Simulation summary

SCAN+rVV10 predicts that P_Si in GeSiC in I-4m2 (1 in 10) (remark: doubtful: it includes the strain energy of another functional's geometry) has a substitution energy of 1.06 eV.
r2SCAN gives Ta_Mo in tetragonal MoSrO4 (1 in 4) (remark: doubtful) a substitution energy of 0.21 eV.
LDA predicts that N_O (site 5 of 8) in ordered Mg0.125Cd0.125Zn0.75O in Pm (1 in 16) (remark: doubtful: it includes the strain energy of another functional's geometry) has a substitution energy of 4.50 eV.
LDA gives Sn_P (site 1 of 5) in ordered In0.375Ga0.625P in Amm2 (1 in 16) (remark: doubtful: it includes the strain energy of another functional's geometry) a substitution energy of 1.63 eV.